Formula & Symmetry & System & measured & Method & Computed band gap [eV] \\
\hline
α-MoB & - & at a pressure of 10 GPa & MoB (α, I41/amd) at ambient pressure: band gap 0 eV (metallic, no gap) & vdW-DF-cx & 0.0 \\
Ru$_2$NiAl$_3$ & P4/mmm, #123 & -1.6% strain applied along the [001] axis & - & AM05 & 0.0 \\
C$_3$H$_7$PO$_2$ & P-1, #2 & at a pressure of 1 GPa & - & rVV10 & 3.9 \\
Lu2OIBr & #12 & - & - & HSE06+D3(BJ) & 0.5 \\
ordered Ba$_{0.75}$Ca$_{0.25}$Te$_{0.5}$Se$_{0.5}$ & Ima2, #46 & - & - & TASK & 3.0 \\
HfVNi4Si4 & Cmmm & - & - & HSE03 & 0.0 \\
NiSn & C2/m, #12 & - & - & HSE06 hybrid DFT & 0.0 \\
CrPt6Al & P4/mmm & on the lattice of CrPt6In & - & PBEsol+DMFT & 0.0 \\